ZrGeAs (P4/nmm, #129) was studied in r2SCAN, where its volumetric mass density equals 6.98 g/cm³, its energy relative to competing phases equals 73 meV atom⁻¹, its E_coh per atom equals 4.96 eV/atom and its density of states at the Fermi level equals 0.30 per eV per atom.
Within r2SCAN+rVV10, Pt2AuSb2Te4 (P-3m1, #164) is found to have a volumetric mass density of 10.02 g/cm³, an energy relative to competing phases of 60 meV atom⁻¹, an E_coh per atom of 3.80 eV/atom and a density of states at the Fermi level of 0.33 per eV per atom.
Within r2SCAN+rVV10, Cs2Ca6Au2PbSb3 (I4mm) is found to have a volumetric mass density of 5.31 g/cm³, an energy relative to competing phases of 47 meV atom⁻¹, an E_coh per atom of 3.34 eV/atom and a density of states at the Fermi level of 0.08 per eV per atom.
MnHf3Se7 (P-3, #147) was studied in r2SCAN+rVV10, where its volumetric mass density equals 7.16 g/cm³, its energy relative to competing phases equals 17 meV atom⁻¹ and its E_coh per atom equals 5.27 eV/atom.
Cs2PbW2MoO12 (C2, #5) was studied in r2SCAN, where its volumetric mass density equals 6.45 g/cm³, its energy relative to competing phases equals 16 meV atom⁻¹ and its E_coh per atom equals 5.43 eV/atom.
ZrTi5N6 (C2/m, #12) was studied in r2SCAN, where its volumetric mass density equals 5.77 g/cm³, its energy relative to competing phases equals 39 meV atom⁻¹, its E_coh per atom equals 6.73 eV/atom and its density of states at the Fermi level equals 0.42 per eV per atom.
Within r2SCAN+U, FeTi3TaO10 (Fdd2, #43) is found to have a volumetric mass density of 5.06 g/cm³ and an energy relative to competing phases of 13 meV atom⁻¹.
Tl2GeS2 (P-3m1, #164) was studied in vdW-DF3-opt2, where its volumetric mass density equals 7.03 g/cm³ and its density of states at the Fermi level equals 0.025 per eV per atom.
Within optB88-vdW, LaBi6SbS12 (P21/m, #11) is found to have a volumetric mass density of 6.20 g/cm³ and an energy relative to competing phases of 13 meV atom⁻¹.
Within r2SCAN, Sc6Hf8N15 (I4/m, #87) is found to have a volumetric mass density of 9.30 g/cm³, an energy relative to competing phases of 22 meV atom⁻¹, an E_coh per atom of 7.11 eV/atom and a density of states at the Fermi level of 0.18 per eV per atom.
Pd3Pb3Bi4 (Immm, #71) (treated as non-magnetic) was studied in r2SCAN+rVV10, where its volumetric mass density equals 11.16 g/cm³, its E_coh per atom equals 3.45 eV/atom and its density of states at the Fermi level equals 0.457 per eV per atom.
Within r2SCAN, ScTi2GeN2 (R-3m, #166) is found to have a volumetric mass density of 5.43 g/cm³, an energy relative to competing phases of 28 meV atom⁻¹, an E_coh per atom of 6.06 eV/atom and a density of states at the Fermi level of 0.34 per eV per atom.
Within r2SCAN, vanadium pentoxide (P4/n, #85) is found to have a volumetric mass density of 3.41 g/cm³, an energy relative to competing phases of -67 meV atom⁻¹ and an E_coh per atom of 5.84 eV/atom. Experiment gives V2O5 (Pmmn) a density of 3.357 g/cm³ and a cohesive energy of 5.68 eV per atom (atomization enthalpy at 298 K, from measured heats, thermochemical cycle).
CuSn2As3 (Cc, #9) was studied in r2SCAN+rVV10, where its volumetric mass density equals 5.77 g/cm³, its energy relative to competing phases equals -27 meV atom⁻¹, its E_coh per atom equals 3.47 eV/atom and its density of states at the Fermi level equals 0.01 per eV per atom.
Sr16Zr7SbO32 (P-1) was studied in r2SCAN0, where its volumetric mass density equals 5.20 g/cm³.
La15AuO24 (P-1, #2) was studied in r2SCAN, where its volumetric mass density equals 6.09 g/cm³, its energy relative to competing phases equals 56 meV atom⁻¹ and its E_coh per atom equals 6.69 eV/atom.
Within r2SCAN, MgHf23C12N12 (Pm, #6) is found to have a volumetric mass density of 12.77 g/cm³, an energy relative to competing phases of 24 meV atom⁻¹, an E_coh per atom of 7.70 eV/atom and a density of states at the Fermi level of 0.20 per eV per atom.
YGeBO5 (C2/c, #15) was studied in r2SCAN, where its volumetric mass density equals 5.40 g/cm³, its energy relative to competing phases equals 71 meV atom⁻¹ and its E_coh per atom equals 6.27 eV/atom.
Within r2SCAN+rVV10, SnSO4 (Pnma) is found to have a volumetric mass density of 4.31 g/cm³, an energy relative to competing phases of 54 meV atom⁻¹ and an E_coh per atom of 4.51 eV/atom. As measured, it has a density of 4.15 g/cm³ (experimental, not X-ray).
Within r2SCAN, CrO(PO4) (Pnma, #62) is found to have a volumetric mass density of 3.23 g/cm³, an energy relative to competing phases of 5 meV atom⁻¹ and an E_coh per atom of 5.11 eV/atom.
NiHf11O24 (P-1) was studied in r2SCAN+U, where its volumetric mass density equals 9.76 g/cm³ and its energy relative to competing phases equals 58 meV atom⁻¹.
Within r2SCAN, Sc4Al2N3 (P-3m1, #164) is found to have a volumetric mass density of 3.58 g/cm³, an energy relative to competing phases of 128 meV atom⁻¹, an E_coh per atom of 5.69 eV/atom and a density of states at the Fermi level of 0.37 per eV per atom.
Within r2SCAN, Sr12GdBi10Cu12ScS36 (Pm, #6) is found to have a volumetric mass density of 5.46 g/cm³ and an E_coh per atom of 4.04 eV/atom.
NaCa5Cu6P5Te (Cm, #8) was studied in r2SCANh, where its volumetric mass density equals 4.26 g/cm³ and its energy relative to competing phases equals 65 meV atom⁻¹.
Within r2SCAN, full-Heusler ScCo2Si is found to have a volumetric mass density of 6.34 g/cm³, an energy relative to competing phases of 61 meV atom⁻¹, an E_coh per atom of 5.05 eV/atom and a density of states at the Fermi level of 0.22 per eV per atom.
mercury(II) molybdate (C2/c, #15) was studied in r2SCAN+U, where its volumetric mass density equals 7.25 g/cm³ and its energy relative to competing phases equals -61 meV atom⁻¹.
MgBeTe2 (I-42d, #122) was studied in r2SCAN+rVV10, where its volumetric mass density equals 4.35 g/cm³, its energy relative to competing phases equals 37 meV atom⁻¹ and its E_coh per atom equals 3.37 eV/atom.
Within r2SCAN, CsCuHfSe2S (Cmcm, #63) is found to have a volumetric mass density of 6.13 g/cm³, an energy relative to competing phases of -3 meV atom⁻¹ and an E_coh per atom of 4.53 eV/atom.
LiZn2BO4 (Pmn21, #31) was studied in r2SCAN, where its volumetric mass density equals 4.64 g/cm³ and its E_coh per atom equals 4.81 eV/atom.
Within r2SCAN+rVV10, Rb2HfTe3 (P21/c, #14) is found to have a volumetric mass density of 5.34 g/cm³, an energy relative to competing phases of -24 meV atom⁻¹ and an E_coh per atom of 3.82 eV/atom.
aluminum phosphide (P63, #173) was studied in r2SCAN, where its volumetric mass density equals 2.26 g/cm³, its energy relative to competing phases equals 68 meV atom⁻¹ and its E_coh per atom equals 4.18 eV/atom. Experiment gives AlP (F-43m) a cohesive energy of 4.21 eV per atom (atomisation enthalpy). Experiment gives AlP (cubic, F-43m) a density of 2.4 g/cm³ (300 K).
TcGa31Sn7Sb16AsTe8 (Cm, #8) was studied in r2SCAN+rVV10, where its volumetric mass density equals 5.55 g/cm³, its energy relative to competing phases equals 81 meV atom⁻¹, its E_coh per atom equals 3.17 eV/atom and its density of states at the Fermi level equals 0.00 per eV per atom.